Computed values

Compound, System, Method, Remark, "ε(+2/+1) − E_VBM, 4H-SiC [eV]", "ε(+1/0) − E_VBM, 4H-SiC [eV]", "ε(0/-1) − E_VBM, 4H-SiC [eV]", "ε(-1/-2) − E_VBM, 4H-SiC [eV]"
V_C near the polar-face nitrided SiO2–4H-SiC interface, "6.4 Å into the 4H-SiC from interface 1, the Si face, (0001), of 4H-SiC against nitrided SiO2, at a site bonded to 4 Si", TASK, one site in one model; the same calculation in HSE06 missed its lab check, 1.20, 1.24, 2.54, 2.41